Relaxed structures from a DFT study of the reaction H2 → H* + H* (dissociative adsorption) on bare monoclinic WO3(001)

They can include metastable forms and reference structures, such as a clean host or a free molecule. Learned potentials proposed many of the starting structures, and made any amorphous part.

A slab (H2O96W32), relaxed in r2SCAN+rVV10 with the first 64 atoms held:
130
Lattice="10.4162 0 0 -0.0416 10.4161 0 0 0 32.5" pbc="T T F"
O 4.424 1.112 6
O 9.318 1.441 6.007
O 9.612 6.32 6
O 4.089 6.649 6.007
W 4.149 1.048 7.661
W 9.277 1.123 7.662
O 8.126 4.812 7.746
O 2.88 4.854 7.699
W 4.048 6.331 7.662
W 9.336 6.256 7.661
O 2.897 10.02 7.746
O 8.067 10.062 7.699
O 2.665 2.281 7.782
O 5.561 5.127 7.781
O 7.852 7.489 7.782
O 0.332 10.335 7.781
O 7.856 2.3 8.171
O 0.109 2.528 8.24
O 5.28 2.561 8.194
O 0.368 5.108 8.168
O 2.628 7.508 8.171
O 5.297 7.737 8.24
O 0.051 7.769 8.194
O 5.555 10.316 8.168
W 1.564 3.659 8.407
W 6.673 3.763 8.408
W 6.751 8.867 8.407
W 1.444 8.971 8.408
O 9.296 0.739 9.964
O 3.805 1.02 9.976
O 4.067 5.947 9.964
O 8.992 6.228 9.976
O 1.916 3.687 10.095
O 6.723 4.072 10.104
O 7.103 8.895 10.095
O 1.494 9.28 10.104
W 4.215 0.994 11.665
W 9.344 1.102 11.664
O 0.459 2.131 11.727
O 5.624 2.179 11.666
O 8.207 2.538 11.728
O 0.05 4.708 11.725
W 9.402 6.202 11.665
W 4.115 6.31 11.664
O 5.646 7.339 11.727
O 0.395 7.387 11.666
O 2.979 7.746 11.728
O 5.237 9.916 11.725
O 3.039 2.491 12.233
O 5.211 4.751 12.222
O 2.626 5.152 12.223
O 8.226 7.699 12.233
O -0.018 9.959 12.222
O 7.813 10.36 12.223
W 1.601 3.622 12.293
W 6.707 3.693 12.293
O 7.883 5.107 12.284
W 6.788 8.83 12.293
W 1.478 8.902 12.293
O 2.654 10.315 12.284
O 4.554 1.029 13.857
O 9.432 1.367 13.868
O 9.741 6.237 13.857
O 4.203 6.575 13.868
O 6.737 3.253 13.977
O 1.203 3.591 13.988
O 1.507 8.462 13.977
O 6.39 8.8 13.987
W 4.15 0.987 15.55
W 9.338 6.197 15.55
W 9.465 0.925 15.553
O 2.725 2.136 15.613
O 3.063 4.722 15.557
O 8.318 4.676 15.611
O 5.739 5.084 15.623
W 4.235 6.132 15.55
O 7.912 7.346 15.612
O 3.089 9.881 15.608
O 8.249 9.933 15.563
O 0.51 10.293 15.629
O 7.972 2.091 16.117
O 5.297 2.489 16.127
O 0.483 5.127 16.116
O 2.741 7.294 16.112
O 0.067 7.699 16.127
O 5.67 10.334 16.117
O 0.136 2.443 16.183
W 6.818 3.514 16.18
W 1.54 3.625 16.181
O 5.32 7.65 16.18
W 1.591 8.72 16.181
W 6.726 8.832 16.182
O 3.828 0.923 17.74
O 4.218 5.756 17.745
O 9.017 6.138 17.743
O 9.447 0.552 17.751
O 1.956 3.612 17.87
O 6.874 3.89 17.877
O 7.132 8.807 17.872
O 1.659 9.084 17.88
W 9.471 0.9 19.442
W 4.141 0.997 19.435
W 4.24 6.098 19.436
W 9.329 6.209 19.437
O 8.002 2.09 19.639
O 0.178 2.363 19.576
O 5.341 2.387 19.638
O 0.116 7.596 19.644
O 5.357 7.558 19.618
O 0.384 5.027 19.68
O 2.781 7.288 19.684
O 5.569 10.23 19.678
O 0.393 10.211 20.045
O 2.774 2.099 20.055
O 8.294 4.745 20.114
O 5.611 5.001 20.068
O 7.963 7.309 20.065
O 3.068 9.952 20.12
O 8.226 9.989 20.129
W 6.862 3.522 20.17
W 1.566 3.617 20.172
O 3.042 4.783 20.151
W 1.633 8.733 20.181
W 6.754 8.826 20.182
O 6.802 3.219 21.829
O 1.238 3.546 21.827
O 1.548 8.459 21.843
O 6.452 8.789 21.841
H 9.099 1.273 22.019
H 9.8 1.538 21.993

A slab (H2O96W32), relaxed in r2SCAN+rVV10 with the first 64 atoms held:
130
Lattice="10.4162 0 0 -0.0416 10.4161 0 0 0 32.5" pbc="T T F"
O 4.424 1.112 6
O 9.318 1.441 6.007
O 9.612 6.32 6
O 4.089 6.649 6.007
W 4.149 1.048 7.661
W 9.277 1.123 7.662
O 8.126 4.812 7.746
O 2.88 4.854 7.699
W 4.048 6.331 7.662
W 9.336 6.256 7.661
O 2.897 10.02 7.746
O 8.067 10.062 7.699
O 2.665 2.281 7.782
O 5.561 5.127 7.781
O 7.852 7.489 7.782
O 0.332 10.335 7.781
O 7.856 2.3 8.171
O 0.109 2.528 8.24
O 5.28 2.561 8.194
O 0.368 5.108 8.168
O 2.628 7.508 8.171
O 5.297 7.737 8.24
O 0.051 7.769 8.194
O 5.555 10.316 8.168
W 1.564 3.659 8.407
W 6.673 3.763 8.408
W 6.751 8.867 8.407
W 1.444 8.971 8.408
O 9.296 0.739 9.964
O 3.805 1.02 9.976
O 4.067 5.947 9.964
O 8.992 6.228 9.976
O 1.916 3.687 10.095
O 6.723 4.072 10.104
O 7.103 8.895 10.095
O 1.494 9.28 10.104
W 4.215 0.994 11.665
W 9.344 1.102 11.664
O 0.459 2.131 11.727
O 5.624 2.179 11.666
O 8.207 2.538 11.728
O 0.05 4.708 11.725
W 9.402 6.202 11.665
W 4.115 6.31 11.664
O 5.646 7.339 11.727
O 0.395 7.387 11.666
O 2.979 7.746 11.728
O 5.237 9.916 11.725
O 3.039 2.491 12.233
O 5.211 4.751 12.222
O 2.626 5.152 12.223
O 8.226 7.699 12.233
O -0.018 9.959 12.222
O 7.813 10.36 12.223
W 1.601 3.622 12.293
W 6.707 3.693 12.293
O 7.883 5.107 12.284
W 6.788 8.83 12.293
W 1.478 8.902 12.293
O 2.654 10.315 12.284
O 4.554 1.029 13.857
O 9.432 1.367 13.868
O 9.741 6.237 13.857
O 4.203 6.575 13.868
O 6.738 3.255 13.977
O 1.204 3.591 13.988
O 1.51 8.463 13.977
O 6.391 8.799 13.988
W 9.464 0.923 15.551
W 4.152 0.99 15.55
O 2.723 2.134 15.616
O 3.064 4.721 15.559
O 8.32 4.674 15.616
O 5.741 5.086 15.627
W 4.235 6.131 15.551
W 9.339 6.198 15.55
O 7.911 7.343 15.616
O 3.092 9.883 15.616
O 8.252 9.929 15.559
O 0.512 10.294 15.627
O 7.969 2.086 16.114
O 5.296 2.493 16.124
O 0.486 5.128 16.115
O 2.741 7.295 16.114
O 0.067 7.7 16.124
O 5.674 10.337 16.115
O 0.132 2.444 16.18
W 6.821 3.514 16.183
W 1.538 3.624 16.18
O 5.32 7.653 16.181
W 1.592 8.722 16.183
W 6.725 8.832 16.182
O 9.451 0.548 17.739
O 3.842 0.928 17.748
O 4.222 5.757 17.739
O 9.031 6.135 17.75
O 1.947 3.605 17.871
O 6.88 3.878 17.883
O 7.134 8.813 17.872
O 1.651 9.086 17.883
W 9.506 0.851 19.437
W 4.188 0.964 19.438
W 4.277 6.059 19.437
W 9.375 6.171 19.44
O 5.647 2.087 19.61
O 0.418 7.295 19.613
O 0.475 2.058 19.656
O 8.319 2.318 19.683
O 0.154 4.718 19.689
O 5.662 7.267 19.657
O 3.089 7.527 19.684
O 5.341 9.927 19.687
O 3.091 2.341 20.059
O 5.381 4.696 20.061
O 2.816 5.02 20.103
O 8.277 7.549 20.06
O 0.151 9.904 20.062
O 8.003 10.228 20.104
W 6.902 3.491 20.184
W 1.605 3.577 20.185
O 8.061 4.976 20.153
W 1.674 8.699 20.185
W 6.792 8.785 20.186
O 2.832 10.185 20.151
O 6.852 3.179 21.84
O 1.339 3.506 21.848
O 1.626 8.389 21.841
O 6.524 8.716 21.848
H 0.732 3.969 25.6
H 1.469 4.016 25.669

A slab (H2O96W32), relaxed in r2SCAN+rVV10 with the first 64 atoms held:
130
Lattice="10.4162 0 0 -0.0416 10.4161 0 0 0 32.5" pbc="T T F"
O 4.424 1.112 6
O 9.318 1.441 6.007
O 9.612 6.32 6
O 4.089 6.649 6.007
W 4.149 1.048 7.661
W 9.277 1.123 7.662
O 8.126 4.812 7.746
O 2.88 4.854 7.699
W 4.048 6.331 7.662
W 9.336 6.256 7.661
O 2.897 10.02 7.746
O 8.067 10.062 7.699
O 2.665 2.281 7.782
O 5.561 5.127 7.781
O 7.852 7.489 7.782
O 0.332 10.335 7.781
O 7.856 2.3 8.171
O 0.109 2.528 8.24
O 5.28 2.561 8.194
O 0.368 5.108 8.168
O 2.628 7.508 8.171
O 5.297 7.737 8.24
O 0.051 7.769 8.194
O 5.555 10.316 8.168
W 1.564 3.659 8.407
W 6.673 3.763 8.408
W 6.751 8.867 8.407
W 1.444 8.971 8.408
O 9.296 0.739 9.964
O 3.805 1.02 9.976
O 4.067 5.947 9.964
O 8.992 6.228 9.976
O 1.916 3.687 10.095
O 6.723 4.072 10.104
O 7.103 8.895 10.095
O 1.494 9.28 10.104
W 4.215 0.994 11.665
W 9.344 1.102 11.664
O 0.459 2.131 11.727
O 5.624 2.179 11.666
O 8.207 2.538 11.728
O 0.05 4.708 11.725
W 9.402 6.202 11.665
W 4.115 6.31 11.664
O 5.646 7.339 11.727
O 0.395 7.387 11.666
O 2.979 7.746 11.728
O 5.237 9.916 11.725
O 3.039 2.491 12.233
O 5.211 4.751 12.222
O 2.626 5.152 12.223
O 8.226 7.699 12.233
O -0.018 9.959 12.222
O 7.813 10.36 12.223
W 1.601 3.622 12.293
W 6.707 3.693 12.293
O 7.883 5.107 12.284
W 6.788 8.83 12.293
W 1.478 8.902 12.293
O 2.654 10.315 12.284
O 4.554 1.029 13.857
O 9.432 1.367 13.868
O 9.741 6.237 13.857
O 4.203 6.575 13.868
O 6.74 3.254 13.977
O 1.203 3.59 13.987
O 1.511 8.462 13.976
O 6.39 8.799 13.988
W 9.465 0.92 15.55
W 4.154 0.992 15.553
O 2.725 2.134 15.616
O 3.064 4.72 15.555
O 8.322 4.673 15.614
O 5.741 5.084 15.622
W 4.236 6.128 15.55
W 9.339 6.2 15.55
O 7.909 7.34 15.609
O 3.093 9.883 15.62
O 8.252 9.927 15.555
O 0.513 10.292 15.621
O 7.97 2.085 16.116
O 5.299 2.493 16.125
O 0.486 5.128 16.114
O 2.74 7.294 16.114
O 0.066 7.701 16.12
O 5.674 10.335 16.118
O 0.132 2.443 16.179
W 6.826 3.514 16.18
W 1.537 3.624 16.179
O 5.319 7.651 16.18
W 1.594 8.721 16.181
W 6.725 8.83 16.178
O 9.455 0.543 17.734
O 4.219 5.752 17.732
O 9.028 6.138 17.747
O 3.844 0.932 17.755
O 1.945 3.608 17.869
O 6.888 3.888 17.878
O 7.145 8.803 17.865
O 1.645 9.085 17.881
W 9.505 0.848 19.432
W 4.2 0.965 19.444
W 4.273 6.056 19.429
W 9.377 6.17 19.436
O 5.66 2.095 19.568
O 0.417 7.295 19.61
O 5.348 9.917 19.642
O 0.478 2.056 19.654
O 8.327 2.324 19.674
O 0.151 4.718 19.684
O 5.664 7.26 19.651
O 3.092 7.529 19.672
O 3.095 2.352 20.045
O 5.378 4.693 20.052
O 2.812 5.025 20.097
O 8.279 7.549 20.065
O 0.15 9.903 20.062
O 2.828 10.184 20.133
O 8 10.23 20.09
W 6.904 3.491 20.166
W 1.606 3.572 20.178
O 8.059 4.979 20.154
W 1.676 8.7 20.176
W 6.79 8.78 20.168
O 6.832 3.16 21.82
O 1.343 3.502 21.842
O 1.637 8.392 21.834
O 6.5 8.737 21.83
H 4.623 0.587 22.008
H 4.797 1.316 21.993

A slab (H2O96W32), relaxed in r2SCAN+rVV10 with the first 64 atoms held:
130
Lattice="10.4162 0 0 -0.0416 10.4161 0 0 0 32.5" pbc="T T F"
O 4.424 1.112 6
O 9.318 1.441 6.007
O 9.612 6.32 6
O 4.089 6.649 6.007
W 4.149 1.048 7.661
W 9.276 1.123 7.662
O 8.126 4.812 7.746
O 2.88 4.854 7.699
W 4.048 6.331 7.662
W 9.336 6.256 7.661
O 2.897 10.02 7.746
O 8.067 10.062 7.699
O 2.665 2.281 7.782
O 5.56 5.126 7.781
O 7.852 7.489 7.782
O 0.332 10.335 7.781
O 7.856 2.3 8.171
O 0.109 2.528 8.24
O 5.28 2.56 8.194
O 0.368 5.108 8.168
O 2.628 7.508 8.171
O 5.297 7.736 8.24
O 0.051 7.768 8.194
O 5.555 10.316 8.168
W 1.564 3.659 8.407
W 6.672 3.763 8.408
W 6.751 8.867 8.407
W 1.444 8.971 8.408
O 9.296 0.739 9.964
O 3.805 1.02 9.976
O 4.067 5.947 9.964
O 8.992 6.228 9.976
O 1.916 3.687 10.095
O 6.723 4.072 10.104
O 7.103 8.895 10.095
O 1.494 9.28 10.104
W 4.214 0.994 11.665
W 9.344 1.102 11.664
O 0.459 2.131 11.727
O 5.624 2.179 11.666
O 8.207 2.538 11.728
O 0.05 4.708 11.725
W 9.402 6.202 11.665
W 4.115 6.31 11.664
O 5.646 7.339 11.727
O 0.395 7.387 11.666
O 2.978 7.746 11.728
O 5.237 9.916 11.725
O 3.039 2.491 12.233
O 5.211 4.751 12.222
O 2.626 5.152 12.223
O 8.226 7.699 12.233
O -0.018 9.959 12.222
O 7.813 10.36 12.223
W 1.601 3.622 12.293
W 6.707 3.694 12.293
O 7.883 5.107 12.284
W 6.788 8.83 12.293
W 1.478 8.902 12.293
O 2.654 10.315 12.284
O 4.554 1.029 13.857
O 9.432 1.367 13.868
O 9.741 6.237 13.857
O 4.203 6.575 13.868
O 6.737 3.254 13.977
O 1.203 3.588 13.988
O 1.508 8.462 13.977
O 6.39 8.795 13.988
W 9.461 0.919 15.55
W 4.233 6.127 15.55
W 4.154 0.987 15.551
O 2.724 2.132 15.613
O 3.064 4.719 15.553
O 8.32 4.675 15.616
O 5.741 5.084 15.624
W 9.343 6.195 15.553
O 7.916 7.343 15.622
O 3.091 9.882 15.611
O 8.249 9.928 15.552
O 0.51 10.291 15.625
O 7.969 2.087 16.113
O 5.295 2.491 16.126
O 0.487 5.124 16.116
O 2.743 7.295 16.114
O 0.071 7.698 16.131
O 5.673 10.334 16.111
O 0.133 2.441 16.185
W 6.82 3.514 16.182
W 1.539 3.617 16.179
O 5.321 7.648 16.184
W 1.593 8.723 16.18
W 6.725 8.827 16.18
O 9.442 0.542 17.732
O 3.838 0.921 17.748
O 4.22 5.748 17.734
O 9.031 6.128 17.755
O 1.959 3.597 17.867
O 6.878 3.879 17.881
O 7.133 8.82 17.87
O 1.66 9.097 17.879
W 9.503 0.851 19.429
W 4.189 0.959 19.436
W 4.278 6.059 19.43
W 9.386 6.17 19.443
O 0.473 2.05 19.645
O 5.642 2.086 19.604
O 0.162 4.705 19.646
O 0.427 7.3 19.564
O 5.662 7.264 19.645
O 8.313 2.314 19.671
O 3.089 7.522 19.671
O 5.339 9.923 19.688
O 8.275 7.553 20.035
O 0.147 9.897 20.048
O 3.085 2.33 20.062
O 5.379 4.693 20.058
O 2.817 5.015 20.102
O 8.059 4.969 20.143
O 8.001 10.229 20.109
W 6.902 3.492 20.177
W 1.606 3.576 20.172
W 1.672 8.7 20.166
W 6.797 8.783 20.18
O 2.832 10.177 20.161
O 6.858 3.177 21.834
O 1.314 3.518 21.833
O 1.595 8.36 21.819
O 6.529 8.699 21.844
H 9.659 5.885 22.029
H 10.116 6.476 21.969

A slab (H2O96W32), relaxed in r2SCAN+rVV10 with the first 64 atoms held:
130
Lattice="10.4162 0 0 -0.0416 10.4161 0 0 0 32.5" pbc="T T F"
O 4.424 1.112 6
O 9.318 1.441 6.007
O 9.612 6.32 6
O 4.089 6.649 6.007
W 4.149 1.048 7.661
W 9.277 1.123 7.662
O 8.126 4.812 7.746
O 2.88 4.854 7.699
W 4.048 6.331 7.662
W 9.336 6.256 7.661
O 2.897 10.02 7.746
O 8.067 10.062 7.699
O 2.665 2.281 7.782
O 5.561 5.127 7.781
O 7.852 7.489 7.782
O 0.332 10.335 7.781
O 7.856 2.3 8.171
O 0.109 2.528 8.24
O 5.28 2.561 8.194
O 0.368 5.108 8.168
O 2.628 7.508 8.171
O 5.297 7.737 8.24
O 0.051 7.769 8.194
O 5.555 10.316 8.168
W 1.564 3.659 8.407
W 6.673 3.763 8.408
W 6.751 8.867 8.407
W 1.444 8.971 8.408
O 9.296 0.739 9.964
O 3.805 1.02 9.976
O 4.067 5.947 9.964
O 8.992 6.228 9.976
O 1.916 3.687 10.095
O 6.723 4.072 10.104
O 7.103 8.895 10.095
O 1.494 9.28 10.104
W 4.215 0.994 11.665
W 9.344 1.102 11.664
O 0.459 2.131 11.727
O 5.624 2.179 11.666
O 8.207 2.538 11.728
O 0.05 4.708 11.725
W 9.402 6.202 11.665
W 4.115 6.31 11.664
O 5.646 7.339 11.727
O 0.395 7.387 11.666
O 2.979 7.746 11.728
O 5.237 9.916 11.725
O 3.039 2.491 12.233
O 5.211 4.751 12.222
O 2.626 5.152 12.223
O 8.226 7.699 12.233
O -0.018 9.959 12.222
O 7.813 10.36 12.223
W 1.601 3.622 12.293
W 6.707 3.693 12.293
O 7.883 5.107 12.284
W 6.788 8.83 12.293
W 1.478 8.902 12.293
O 2.654 10.315 12.284
O 4.554 1.029 13.857
O 9.432 1.367 13.868
O 9.741 6.237 13.857
O 4.203 6.575 13.868
O 6.733 3.236 13.972
O 1.2 3.579 13.985
O 1.508 8.435 13.972
O 6.385 8.795 13.986
W 9.474 0.901 15.543
W 4.157 0.985 15.544
O 3.079 4.692 15.538
W 4.25 6.098 15.541
O 3.119 9.85 15.528
O 8.248 9.918 15.548
O 2.715 2.106 15.594
O 8.324 4.656 15.601
O 5.759 5.067 15.595
W 9.336 6.181 15.58
O 7.921 7.343 15.619
O 0.523 10.289 15.579
O 7.967 2.071 16.113
O 5.286 2.477 16.138
O 0.511 5.116 16.098
O 2.755 7.268 16.113
W 1.643 8.717 16.109
O 5.666 10.326 16.114
O 0.128 2.43 16.182
W 6.828 3.492 16.175
W 1.538 3.605 16.165
O 5.327 7.63 16.175
O 0.097 7.715 16.151
W 6.721 8.82 16.176
O 9.432 0.504 17.713
O 3.74 0.832 17.721
O 4.262 5.694 17.71
O 9.076 6.121 17.718
O 1.975 3.565 17.849
O 1.722 9.167 17.801
O 6.872 3.858 17.874
O 7.107 8.818 17.871
H -0.022 7.843 18.131
O 0.044 7.71 19.095
W 4.02 0.92 19.419
W 9.455 0.86 19.403
W 4.236 6.053 19.398
O 0.37 4.973 19.548
W 9.14 6.034 19.525
O 2.721 7.222 19.51
O 0.102 2.337 19.564
O 5.237 2.34 19.556
O 5.281 7.543 19.624
O 7.927 2.001 19.661
O 5.503 10.216 19.705
O 2.698 2.031 20.03
O 5.604 4.957 20.041
O 7.834 7.247 19.969
W 1.576 8.647 19.992
O 0.363 10.194 19.997
W 1.51 3.644 20.119
O 8.229 4.592 20.15
O 3.033 4.748 20.124
O 3.007 9.855 20.135
O 8.201 9.946 20.131
W 6.72 3.368 20.155
W 6.712 8.826 20.173
H 9.918 6.609 20.948
O 1.285 8.189 21.588
O 6.62 3.081 21.813
O 1.172 3.593 21.771
O 6.436 8.747 21.834

A slab (H2O96W32), relaxed in r2SCAN+rVV10 with the first 64 atoms held:
130
Lattice="10.4162 0 0 -0.0416 10.4161 0 0 0 32.5" pbc="T T F"
O 4.424 1.112 6
O 9.318 1.441 6.007
O 9.612 6.32 6
O 4.089 6.649 6.007
W 4.149 1.048 7.661
W 9.277 1.123 7.662
O 8.126 4.812 7.746
O 2.88 4.854 7.699
W 4.048 6.331 7.662
W 9.336 6.256 7.661
O 2.897 10.02 7.746
O 8.067 10.062 7.699
O 2.665 2.281 7.782
O 5.561 5.127 7.781
O 7.852 7.489 7.782
O 0.332 10.335 7.781
O 7.856 2.3 8.171
O 0.109 2.528 8.24
O 5.28 2.561 8.194
O 0.368 5.108 8.168
O 2.628 7.508 8.171
O 5.297 7.737 8.24
O 0.051 7.769 8.194
O 5.555 10.316 8.168
W 1.564 3.659 8.407
W 6.673 3.763 8.408
W 6.751 8.867 8.407
W 1.444 8.971 8.408
O 9.296 0.739 9.964
O 3.805 1.02 9.976
O 4.067 5.947 9.964
O 8.992 6.228 9.976
O 1.916 3.687 10.095
O 6.723 4.072 10.104
O 7.103 8.895 10.095
O 1.494 9.28 10.104
W 4.215 0.994 11.665
W 9.344 1.102 11.664
O 0.459 2.131 11.727
O 5.624 2.179 11.666
O 8.207 2.538 11.728
O 0.05 4.708 11.725
W 9.402 6.202 11.665
W 4.115 6.31 11.664
O 5.646 7.339 11.727
O 0.395 7.387 11.666
O 2.979 7.746 11.728
O 5.237 9.916 11.725
O 3.039 2.491 12.233
O 5.211 4.751 12.222
O 2.626 5.152 12.223
O 8.226 7.699 12.233
O -0.018 9.959 12.222
O 7.813 10.36 12.223
W 1.601 3.622 12.293
W 6.707 3.693 12.293
O 7.883 5.107 12.284
W 6.788 8.83 12.293
W 1.478 8.902 12.293
O 2.654 10.315 12.284
O 4.554 1.029 13.857
O 9.432 1.367 13.868
O 9.741 6.237 13.857
O 4.203 6.575 13.868
O 6.733 3.238 13.972
O 1.196 3.578 13.985
O 1.508 8.437 13.973
O 6.385 8.794 13.986
W 9.464 0.903 15.543
W 4.16 0.993 15.545
O 3.075 4.692 15.532
W 4.241 6.1 15.541
O 3.119 9.855 15.532
O 8.241 9.92 15.543
O 2.713 2.107 15.586
O 8.324 4.658 15.605
O 5.756 5.067 15.599
W 9.34 6.183 15.58
O 7.929 7.345 15.623
O 0.515 10.284 15.58
O 7.963 2.073 16.107
O 5.285 2.48 16.137
O 0.51 5.111 16.1
O 2.761 7.277 16.117
W 1.643 8.732 16.11
O 5.663 10.325 16.121
O 0.127 2.426 16.184
W 6.828 3.501 16.176
W 1.536 3.601 16.164
O 5.33 7.626 16.176
O 0.114 7.695 16.158
W 6.718 8.818 16.178
O 9.423 0.509 17.707
O 3.728 0.849 17.722
O 4.257 5.677 17.703
O 9.075 6.104 17.73
O 1.978 3.563 17.847
O 1.716 9.172 17.803
O 6.875 3.855 17.878
O 7.108 8.809 17.871
H 0.329 7.46 18.084
O 0.401 7.337 19.049
W 9.495 0.801 19.407
W 4.073 0.888 19.411
W 4.273 5.992 19.4
O 5.597 1.978 19.5
W 9.174 6.02 19.535
O 3.062 7.47 19.518
O 0.463 1.984 19.611
O 0.1 4.609 19.558
O 8.288 2.27 19.677
O 5.618 7.202 19.676
O 5.262 9.865 19.674
O 3.06 2.278 20.039
O 5.328 4.591 20.038
O 8.185 7.512 19.995
W 1.634 8.609 19.999
O 0.099 9.826 19.987
W 1.536 3.58 20.121
O 2.782 4.987 20.075
O 7.959 10.201 20.094
W 6.783 3.31 20.159
O 7.94 4.863 20.206
W 6.745 8.781 20.175
O 2.763 10.096 20.176
H 10.085 6.432 20.937
O 1.428 8.067 21.581
O 6.702 2.971 21.808
O 1.251 3.501 21.781
O 6.49 8.702 21.84

A slab (H2O96W32), relaxed in r2SCAN+rVV10 with the first 64 atoms held:
130
Lattice="10.4162 0 0 -0.0416 10.4161 0 0 0 32.5" pbc="T T F"
O 4.424 1.112 6
O 9.318 1.441 6.007
O 9.612 6.32 6
O 4.089 6.649 6.007
W 4.149 1.048 7.661
W 9.277 1.123 7.662
O 8.126 4.812 7.746
O 2.88 4.854 7.699
W 4.048 6.331 7.662
W 9.336 6.256 7.661
O 2.897 10.02 7.746
O 8.067 10.062 7.699
O 2.665 2.281 7.782
O 5.561 5.127 7.781
O 7.852 7.489 7.782
O 0.332 10.335 7.781
O 7.857 2.3 8.171
O 0.109 2.528 8.24
O 5.28 2.561 8.194
O 0.368 5.108 8.168
O 2.628 7.508 8.171
O 5.297 7.737 8.24
O 0.051 7.769 8.194
O 5.555 10.316 8.168
W 1.564 3.659 8.407
W 6.673 3.763 8.408
W 6.751 8.867 8.407
W 1.444 8.971 8.408
O 9.296 0.739 9.964
O 3.805 1.02 9.976
O 4.067 5.947 9.964
O 8.992 6.228 9.976
O 1.916 3.687 10.095
O 6.723 4.072 10.104
O 7.103 8.895 10.095
O 1.494 9.281 10.104
W 4.215 0.994 11.665
W 9.344 1.102 11.664
O 0.459 2.131 11.727
O 5.624 2.179 11.667
O 8.207 2.538 11.728
O 0.05 4.708 11.725
W 9.402 6.203 11.665
W 4.115 6.31 11.664
O 5.646 7.339 11.727
O 0.395 7.387 11.667
O 2.979 7.746 11.728
O 5.237 9.916 11.725
O 3.039 2.491 12.233
O 5.211 4.751 12.222
O 2.626 5.152 12.223
O 8.226 7.699 12.233
O -0.018 9.959 12.222
O 7.813 10.36 12.223
W 1.601 3.622 12.293
W 6.707 3.694 12.293
O 7.883 5.107 12.284
W 6.788 8.83 12.293
W 1.478 8.902 12.293
O 2.654 10.315 12.284
O 4.554 1.029 13.857
O 9.432 1.367 13.868
O 9.741 6.237 13.857
O 4.203 6.575 13.868
O 6.733 3.226 13.97
O 1.221 3.593 13.991
O 1.493 8.44 13.99
O 6.405 8.795 13.991
W 4.273 6.128 15.549
W 9.475 0.937 15.553
W 4.184 0.997 15.556
O 2.73 2.119 15.648
O 8.329 4.648 15.555
O 3.079 4.717 15.599
O 5.757 5.069 15.568
W 9.349 6.164 15.553
O 7.933 7.333 15.638
O 3.105 9.861 15.556
O 8.257 9.927 15.582
O 0.52 10.283 15.591
O 7.971 2.078 16.127
O 0.138 2.447 16.149
O 5.295 2.479 16.127
O 0.492 5.128 16.106
O 2.74 7.294 16.105
W 1.637 8.738 16.082
O 5.673 10.317 16.118
W 6.832 3.51 16.157
W 1.563 3.622 16.194
O 5.334 7.64 16.163
O 0.084 7.703 16.21
W 6.758 8.825 16.194
O 9.513 0.571 17.71
O 3.813 0.829 17.738
O 4.303 5.762 17.727
O 8.946 5.985 17.73
O 6.852 3.922 17.839
O 1.734 9.173 17.832
O 1.89 3.602 17.898
O 7.138 8.784 17.89
H 0.028 7.774 18.015
O 0.146 7.613 18.974
W 4.149 0.937 19.428
W 9.424 0.917 19.402
W 4.266 6.056 19.428
W 9.258 6.05 19.435
O 8.022 2.122 19.514
O 5.367 2.312 19.526
O 2.833 7.356 19.572
O 5.471 7.465 19.744
O 0.186 2.333 19.774
W 1.633 8.761 19.817
O 5.52 10.147 19.772
O 0.344 5.082 19.892
O 0.375 10.137 19.98
O 2.839 2.116 20.089
O 8.193 4.717 20.063
O 3.001 4.838 20.098
O 5.553 4.9 20.111
O 8.221 10.056 20.132
W 6.769 3.431 20.16
O 8.183 7.359 20.183
O 2.988 9.932 20.162
W 1.592 3.567 20.272
W 6.786 8.783 20.251
O 1.141 8.07 21.482
O 6.787 3.066 21.807
O 1.415 3.558 21.946
O 6.567 8.789 21.92
H 0.433 8.477 21.996
